Calculated properties

## the gas-phase protolysis In(CH3)3 + CH3SH → In(CH3S)(CH3)2 + CH4
transition-state theory with Eckart tunneling on PW6B95-D3(BJ)//ωB97X-D3(BJ) results
remark: the same calculation in ωB97M-V missed its lab check on rates
base-10 logarithm of the limiting high-pressure rate constant k∞ in cm³ molecule⁻¹ s⁻¹ at 100 °C: -19.8
base-10 logarithm of the limiting high-pressure rate constant k∞ in cm³ molecule⁻¹ s⁻¹ at 200 °C: -18.8
base-10 logarithm of the limiting high-pressure rate constant k∞ in cm³ molecule⁻¹ s⁻¹ at 300 °C: -18.0
base-10 logarithm of the limiting high-pressure rate constant k∞ in cm³ molecule⁻¹ s⁻¹ at 400 °C: -17.5

## monoclinic zirconium(IV) oxide (P2_1/c), C-Hf pair (C_O–Hf_Zr), charge +3, spin 1/2, on the O site with 3 Zr at a mean 2.09 Å, about C1 symmetry, nucleus: Zr with 6 O at 2.06 to 2.21 Å and 1 C at 2.33 Å, 2.33 Å from the atom with the most spin
HSE06 results
remark: the isotropic part is numerically unsure by about 3 MHz; the isotropic part lacks core polarization
smallest-magnitude principal value of the ⁹¹Zr hyperfine tensor: 5.30 MHz
zirconium-91 principal hyperfine coupling (intermediate in magnitude): 14.4 MHz
⁹¹Zr principal hyperfine coupling constant of largest magnitude: -26.1 MHz

## non-polar orthorhombic (Pbcn) Hf0.5Zr0.5O2 with Se on 1.56% of the anion sites, stress-free, one quasi-random Hf16Zr16O63Se cell
r2SCAN+rVV10 results
cell volume divided by the number of cation sites: 36.90 Å³

## 4H-carborundum, Be-Ti pair (Be_Si–Ti_Si), 4H polytype, charge -1, spin 1/2, on the hexagonal site of Si and the quasi-cubic site of Si, about C1 symmetry, nucleus: Ti with 4 C at 1.95 to 2.06 Å, part of the defect, 4.42 Å from the atom with the most spin
PBEsol on HSE06 geometries results
remark: transition-metal guests' couplings missed their lab check
⁴⁷Ti isotropic hyperfine coupling constant: -0.24 MHz
dipolar hyperfine constant T for ⁴⁷Ti (A∥ = a_iso + 2T): -0.72 MHz

## ditantalum silicide (Ta2Si) (I4/mcm), free-standing wire, 0.63 nm across and running along [100],, 12 atoms per repeat, as Ta8Si4, 300 K, current along the wire
PBEsol on rescaled r2SCAN geometries results
remark: not checked against measurements
ballistic conductance G with a rigid -0.2 eV shift of the Fermi level: 1.74 G₀
ballistic conductance G with a rigid -0.1 eV shift of the Fermi level: 1.85 G₀
ballistic conductance G with a rigid +0.1 eV shift of the Fermi level: 1.63 G₀
ballistic conductance G with a rigid +0.2 eV shift of the Fermi level: 2.20 G₀

## Sn in place of one Si atom 0.5 Å below the Si/Ti-terminated C54-TiSi2(131) surface, axes a < b < c
RPBE on rescaled rev-vdW-DF2 geometries results
remark: the same calculation in rev-vdW-DF2 missed its lab check on pure metals
ΔE_sub for host + α-Sn(s) → Sn-substituted host + Si(s): 0.44 eV
segregation energy E_seg with respect to the same type of site at a depth of 4.6 Å (negative if this site is favoured): -0.99 eV

## amorphous Ga-Zn oxide (Ga:Zn = 1:1), O atom (bonded to 3 Ga at 1.85 to 2.04 Å), defect-free, quenched sample 7
r2SCAN results
remark: such values missed their lab check; a learned potential made the glass
nuclear quadrupole coupling constant C_Q of ¹⁷O: 3.36 MHz
asymmetry parameter η of the electric field gradient tensor: 0.23

## Mo solute atom in the [001]-tilt Σ5 (310) symmetric grain boundary of bcc W, substituting for W 1.2 Å from the boundary plane, one solute atom per 0.79 nm²
r2SCAN results
remark: this method missed its lab check
solute binding energy relative to a substitutional site in bulk W, negative if bound: -0.11 eV

## AlN(0001) surface with three F atoms per four surface Al atoms, surface Al atom (bonded to 3 N, and to C of the adsorbate; 1.8 Å below the adsorbate-free surface's top heavy atom) beside reacted GaMe3 (split into C2H6Ga (on Al and F) and CH3 (on Al)), coverage 1.00 per nm²
r2SCAN ΔSCF on r2SCAN+rVV10 geometries results
remark: its lab check passed, but had no case like this; the slab has an unscreened polarization field; other products may be lower
final-state contribution to the Al 2p3/2 core-level shift relative to the substrate peak: 0.09 eV

## elementary step Ti(CH3CH(CH3)O)3(ads) → Ti(CH3CH(CH3)O)2(ads) + CH3CH(CH3)O(ads) on the Si/Ti termination of Ti5Si3(0001)
harmonic transition-state theory on RPBE//rev-vdW-DF2 results
remark: the program warned about an electronic state
base-10 logarithm of the forward reaction rate constant in s⁻¹ at 200 °C: 7.9
base-10 logarithm of the forward reaction rate constant in s⁻¹ at 300 °C: 8.9
base-10 logarithm of the forward reaction rate constant in s⁻¹ at 400 °C: 9.5
log10 of the backward rate constant in site⁻¹ s⁻¹ at 300 °C and unit coverages: 3.3

## TaN (P-62m), interstitial He, under 1 bar of He, if no compound forms
PBEsol on rescaled r2SCAN geometries results
remark: not checked against measurements
log10 of the equilibrium concentration of dissolved He in atoms per host atom at 100 °C: -72.4
log10 of the equilibrium concentration of dissolved He in atoms per host atom at 400 °C: -43.0
log10 of the equilibrium concentration of dissolved He in atoms per host atom at 800 °C: -29.3

## additional Br atom in a-Ta36Si14N50, in one cell, at the most stable site, with nearby atoms Ta 2.63, Si 2.69, N 2.70, N 2.72, N 2.80, N 2.81, Ta 2.84, Ta 2.87, N 2.88, N 2.93, Ta 3.09 Å away
r2SCAN results
remark: a learned potential made the glass
ω_min of the three Br vibrational modes in the frozen-host approximation: 158 cm^-1
partial-Hessian vibrational frequency (only the Br atom displaced, middle of three modes): 194 cm^-1
bromine vibrational wavenumber in the fixed host (highest of three modes): 214 cm^-1

## hydroxylated (-111) surface of monoclinic HfO2 (2.3 terminal OH/nm², 2.3 bridging OH/nm², 2.3 H2O/nm²), F atom (bonded to 2 Hf of the surface) of reacted XeF2 (split into Xe (with no bond to the surface) and 2 × F (on Hf)), coverage 0.76 per nm²
PBEsol ΔSCF on r2SCAN+rVV10 geometries results
remark: not checked against measurements; other products may be lower
F 1s binding energy minus that of F bonded to Xe in gaseous XeF2: -1.91 eV

## SiH4* → SiH3* + H* on Mo(321) precovered with 5.4 Si/nm², 1.11 nm² cell
rev-vdW-DF2 results
remark: this method missed its lab check on clean surfaces' barriers; an adsorbed state may be short-lived; it may split as it lands
activation barrier relative to the adsorbed reactant: 0.00 eV

## monoclinic gallium sesquioxide, Sr substituting for Ga (Sr_Ga), charge +1, spin 1, on the Ga site with 6 O at a mean 2.00 Å, about Cs symmetry, nucleus: Ga with 6 O at 1.92 to 2.07 Å, 3.24 Å from the atom with the most spin, mean of 2 alike
HSE06 results
remark: a lower, rearranged state exists
⁶⁹Ga nuclear quadrupole coupling eQV_zz/h: 9.66 MHz
ηQ: 0.48
spin-up minus spin-down electron count in the atom's Voronoi cell: -0.003 electrons
Ns↑ − Ns↓ in the atom's PAW sphere: -0.002 electrons
net p-electron spin within the atom's projector augmented-wave sphere: -0.003 electrons

## elemental ruthenium (Ru) (P6_3/mmc), foreign Mn atom on the (0001) crystal face, unreconstructed, with the A step (close-packed, with a square microfacet), on the vicinal (01-19) surface with terraces 10.5 Å wide on average, between A and B steps in turn, one Mn per 8.1 Å of step, relative to Mn in place of a top-layer Ru atom in the terrace's middle
r2SCAN+rVV10 on rescaled PBEsol geometries results
remark: not checked against measurements; a single point with large forces left, so relaxing it would change the energy; the sites may be in unlike magnetic states; this functional magnetizes the slab
site energy E_site of an impurity substituting for a host Ru atom in the step-edge row: -0.31 eV
E_site (solute replacing top-layer Ru at the step foot): 0.20 eV
site energy of the solute adsorbed at the step, with a bulk reservoir for the extra ruthenium atom: -0.31 eV
terrace adatom site energy E_site (bulk reference for the extra host Ru atom): 0.66 eV